Computed values

1. wurtzite SiGe in P63mc: WC (remark: doubtful: it includes the strain energy of another functional's geometry) E − E(Pmm2) 20.82 meV per atom
2. Pb₂ZrTiO₆ in P4mm: MACE-MPA-0 (machine-learned potential) (remark: doubtful: it relaxed to a cell whose proportions differ from the given one's by over 8%) E − E(Pmm2) -6.42 meV per atom
3. Ta₂O₅ in Pbam: AM05 (remark: doubtful: it includes the strain energy of another functional's geometry) E − E(Pmm2) 26.91 meV per atom